We ran rVV10 on Ge3Cl8 (F-43c) (at 4 GPa) and found that its average volume per atom is 24 Å3/atom.